Simulation summary

β-WSnO$_{4}$ was studied in optB86b-vdW, where its m$_{e}$* equals 4.17 m0.
Rb$_{2}$CuRhF$_{6}$ in #225 was studied in HSE06, where its heat of formation equals -2.20 eV per atom.
BaHfPb$_{2}$O$_{6}$ in #99 was studied in r2SCAN, where its mean atomic volume equals 15.0 A^3/atom.
NbCrW$_{4}$CN$_{5}$ in #6 was studied in MACE-MPA-0 (machine-learned potential), where its heat of formation equals -0.36 eV per atom.